Simulation summary

NiMo$_{11}$Si$_{24}$ [P1] was studied in r²SCAN, where its volume per atom equals 13.3 Å³ per atom. Ga$_4$HgAs$_4$S [R3m] was studied in r²SCAN+rVV10, where its volume per atom equals 23.0 Å³ per atom. Within r²SCAN+U, Ni17O4(AsO6)2(AsO4)4 [P2/m] is found to have a volume per atom of 10.3 Å³ per atom. TiHf$_{16}$Zn$_{15}$O$_{48}$ [P1] was studied in r²SCAN, where its volume per atom equals 11.8 Å³ per atom.